First-principles data

| crystal | space group | case | functional | remark | result |
|---|---|---|---|---|---|
| Ge4S3Te | C2/m | - | HSE03 | - | calculated smallest direct gap 0.376 eV |
| Mg2ZnO3 | I4/mmm | -1.2% uniaxial strain along [110] | HSE06 hybrid DFT | - | calculated smallest direct gap 5.201 eV |
| Hf$_{2}$N$_{2}$S | P$\bar{3}$m1, trigonal | - | OFR2 | - | calculated smallest direct gap 2.033 eV |
| Ca$_{4}$Zn$_{2}$SbAsBi$_{2}$ | Cm, monoclinic | - | GW (G₀W₀@r2SCAN) | - | calculated smallest direct gap 0.950 eV |
| KTlInNbTe4 | I222 | - | PBE0 | - | calculated smallest direct gap 2.241 eV |
| AgCu2AsO4 | I-42m | - | HISS | doubtful: it relaxed to a cell whose proportions differ from the given one's by over 8% | calculated smallest direct gap 1.588 eV |
| Sc$_{2}$InGaN$_{4}$ | Amm2, orthorhombic | uniaxially strained by -2.4% along [100] | HSE06 hybrid DFT | - | calculated smallest direct gap 3.056 eV |
| CaMg5As4 | P-3m1 | -3% biaxial strain in the (10-10) plane | r2SCAN+rVV10 | - | calculated smallest direct gap 1.950 eV |
| Ga$_{3}$Al$_{3}$TeSe$_{2}$S$_{3}$ | P31m, trigonal | (0001) biaxial strain, ε = -1% | DSH+SOC | - | calculated smallest direct gap 2.724 eV |
| BaMgOPo | P6$_{3}$mc, hexagonal | (0001) biaxial strain, ε = +3% | HISS+SOC | - | calculated smallest direct gap 2.172 eV; energy relative to the unstrained cell 13.22 meV/atom; mean in-plane stress, positive in tension 2.396 GPa |
| HfSSe | Pnma, orthorhombic | - | evGW@r2SCAN | - | calculated smallest direct gap 1.707 eV |
| Cd$_{2}$Si$_{2}$P$_{3}$Bi | C2, monoclinic | - | DFT (PBEsol) | - | calculated smallest direct gap 0.502 eV |
| Al2Se2S | Cm | - | GW (G₀W₀@r2SCAN) | - | calculated smallest direct gap 3.724 eV |
| Pb2MgSnS4 | P2/m | - | HSE06 hybrid DFT | - | calculated smallest direct gap 0.187 eV |
| YCuTe$_{2}$ | P3m1, trigonal | - | M11 | - | calculated smallest direct gap 6.734 eV |
| MgHgTe$_{2}$ | P3m1, trigonal | with the lattice vectors of CdHgTe$_{2}$ | HSE06 hybrid DFT | - | calculated smallest direct gap 0.940 eV |
| Cu$_{2}$ZnBr$_{4}$ | P$\bar{4}$2m, tetragonal | at p = 1.5 GPa | HSE06 hybrid DFT | - | calculated smallest direct gap 2.814 eV |
| Cd$_{4}$ZnSe$_{2}$Te$_{3}$ | R3m, rhombohedral | - | SG4 | doubtful: the gap is so narrow that the bands may be crossed or inverted | calculated smallest direct gap 0.144 eV |
| Ba$_{4}$PoTe$_{3}$ | Pm$\bar{3}$m, cubic | (001) biaxial strain, ε = +0.8% | B3LYP | - | calculated smallest direct gap 2.674 eV |
| AuZn$_{2}$AlTe$_{4}$ | I$\bar{4}$2m, tetragonal | - | rev-vdW-DF2 | - | calculated smallest direct gap 0.490 eV |
| Rb$_{2}$LiAlF$_{6}$ | P$\bar{3}$m1, trigonal | - | DFT (PBEsol) | - | calculated smallest direct gap 7.032 eV |
| IrAlS | Pmn2$_{1}$, orthorhombic | - | DFT (PBEsol) | - | calculated smallest direct gap 0.896 eV |
| Rb$_{2}$MgI$_{3}$Cl | Immm, orthorhombic | - | HSE06 hybrid DFT | - | calculated smallest direct gap 4.239 eV |
| SrLa2TiO6 | C2/m | - | r2SCAN meta-GGA | - | calculated smallest direct gap 3.704 eV |